First-principles data

formula & functional & remark & result \\
\hline
monoclinic Ir$_{4}$Si$_{5}$(001) on hexagonal YCuO$_{2}$(11$\bar{2}$0), fit 2 & r2SCAN+rVV10 & - & shortest distance across 1.69 Å; interface dipole 1.46 eV \\
Pnma ScAlO3(001) on P42/nmc HfO2(100) & r2SCAN+rVV10 & - & work of separation 2.22 J/m²; shortest distance across 2.05 Å; interface dipole 0.949 eV \\
SbI$_{3}$/BiOBr bilayer & r2SCAN+rVV10 & - & binding energy 9.92 meV/Å²; spacing 3.63 Å; interface dipole 0.0138 eV \\
calcium ferrite-type SrIn$_{2}$O$_{4}$(101) grown on hexagonal ZnO(10$\bar{1}$0) & r2SCAN+rVV10 with HSE06 band edges & - & valence offset (film less substrate) -1.17 eV; conduction offset (film less substrate) -0.208 eV \\
Fm-3m Pd(110) on F-43m AgI(110) & r2SCAN+rVV10 & this method failed a lab check: work of separation & work of separation 1.70 J/m² \\
P-6m2 MoP(10-10) on I-42d CdSnP2(110) & r2SCAN+rVV10 with HSE06 band edges & this method failed a lab check: a barrier's change between two metals on one substrate & electron barrier 0.122 eV; hole barrier 1.08 eV \\
hexagonal HfB$_{2}$(10$\bar{1}$1) on tetragonal AcOBr(001) & r2SCAN+rVV10 & - & shortest distance across 3.04 Å; interface dipole 0.666 eV \\
cubic NbC(100) on olivine-type BeAl$_{2}$O$_{4}$(100), fit 2 & r2SCAN+rVV10 & this method failed a lab check: work of separation & work of separation 1.32 J/m² \\
C2/c ZrMo2O8(001) on I-42d CuInS2(110) & r2SCAN+rVV10 with HSE06 band edges & - & valence offset (film less substrate) -3.20 eV; conduction offset (film less substrate) -0.0606 eV \\
Fm-3m Au(110) on F-43m Li2AgSb(110), fit 3 & r2SCAN+rVV10 & this method failed a lab check: work of separation & work of separation 1.75 J/m² \\
CoAl on ZnS(110) & r2SCAN with HSE06 band edges & this method failed a lab check: a barrier's change between two contacts on one III–V crystal; this method failed a lab check: a barrier's change between two nitrides or other such compounds on Si or Ge & electron barrier 1.51 eV; hole barrier 1.85 eV \\
TiSi$_{2}$(010) [Fddd] on fcc Cu(100) & r2SCAN+rVV10 & - & work of separation 2.92 J/m²; shortest distance across 2.25 Å; contact potential 0.0102 eV \\